Simulation summary

Cs2TiI2Cl4 (I4/mmm, #139); r2SCAN+rVV10; V$_{zz}$(Cs) 3.02 ×10²¹ V/m²; asymmetry parameter of the electric field gradient at Cs 0.00; magnitude of the Cs quadrupole coupling constant 0.250 MHz; highest zero-field quadrupole resonance frequency of the Cs nuclei 0.054 MHz; V$_{zz}$(Ti) 3.53 ×10²¹ V/m²; asymmetry parameter of the electric field gradient at Ti 0.00
CaAu$_2$In (P6$_3$/mmc); DFT (r2SCAN); spectral width of the hyperbolic regime 0.00 eV; mean ε2 over 800–2500 nm (interband only, no Drude term) 44
Fe$_2$PdCl$_8$ (C2/m); r2SCAN+U+rVV10; iron 3d occupation number per atom 5.8; Fe 3d-band center vs. VBM (occupied states) -5.81 eV; palladium 4d occupation number per atom 8.8; Pd 4d-band center vs. VBM (occupied states) -1.69 eV; chlorine 3p occupation number per atom 5.4; Cl 3p-band center vs. VBM (occupied states) -2.35 eV
Sr$_5$Ca$_2$Sn$_3$N$_2$ (Cmmm); DFT (r2SCAN); color coordinate L* 69; CIE a* -2; yellowness (b*) 0.00; chroma C* 2